Simulation summary

Ni2NCl [P42]; SevenNet-l3i5 (machine-learned potential); lowest optical phonon frequency at Γ (imaginary shown as negative): 59.21 cm-1
MgZnO2 [Pmn21], -1% biaxial strain in the (001) plane; DFT (PBEsol); lowest optical phonon frequency at Γ (imaginary shown as negative): 72.26 cm-1; orientationally averaged electronic relative permittivity ε_r,∞: 3.685; isotropically averaged refractive index n(λ → ∞): 1.920
CdCl2-type NiCl2 [R-3m]; DFT-LDA; lowest optical phonon frequency at Γ (imaginary shown as negative): 185.5 cm-1
NbScSr2O6 [Pmm2]; DFT (PBEsol); lowest optical phonon frequency at Γ (imaginary shown as negative): -110.0 cm-1; orientationally averaged electronic relative permittivity ε_r,∞: 4.981; isotropically averaged refractive index n(λ → ∞): 2.232
Ag3Hg [Pm-3m]; DFT (PBE); lowest optical phonon frequency at Γ (imaginary shown as negative): 75.40 cm-1
ordered W0.5Mo0.5Te2 [P-6m2]; r²SCAN+rVV10; lowest optical phonon frequency at Γ (imaginary shown as negative): 22.39 cm-1
VHfO4 [I-4m2], initial space group I-4m2; CHGNet 0.3.0 (machine-learned potential); lowest optical phonon frequency at Γ (imaginary shown as negative): -163.6 cm-1
Y3Sc4N7 [Cm]; PET-OMat-S (machine-learned potential); lowest optical phonon frequency at Γ (imaginary shown as negative): 90.91 cm-1